Calculated properties

We ran ωB97M-V//ωB97X-D3(BJ) on gaseous Rh(CO)(SMe2) (name: carbonyl(dimethyl sulfide)rhodium) (remark: not checked against measurements) and found that its electron affinity E(optimized neutral) − E(optimized anion) is 0.62 eV.
We ran ωB97M-V//ωB97X-D3(BJ) on gaseous Rh(NH3) (name: amminerhodium) (remark: not checked against measurements; unsure, as CCSD(T) disagrees; more diffuse functions might bind the anion more; the ion is at best metastable; a dipole-bound anion wouldn't show in this basis) and found that its electron affinity E(optimized neutral) − E(optimized anion) is -0.01 eV.
When gaseous CoH(chd) (name: (1,3-cyclohexadiene)hydridocobalt) is calculated with PBE0-D3(BJ)//ωB97X-D3(BJ) (remark: not checked against measurements; a ground state's spin is unsure), the electron affinity E(optimized neutral) − E(optimized anion) is 0.58 eV and the anion vertical detachment energy is 1.15 eV.
We ran B2GP-PLYP-D3(BJ)//ωB97X-D3(BJ) on gaseous Hf(NMe2)3(OiPr) (name: tris(dimethylamido)(isopropoxo)hafnium) (remark: not checked against measurements; the ion is at best metastable) and found that its electron affinity E(optimized neutral) − E(optimized anion) is -0.68 eV and its anion vertical detachment energy is 0.41 eV.